First-principles data

Within DFT-r2SCAN, potassium mercury fluoride (K$_2$HgF$_6$) (P-3m1) is found to have a shortest Hg–F bond length of 2.08 angstrom and a shortest K–F bond length of 2.77 angstrom.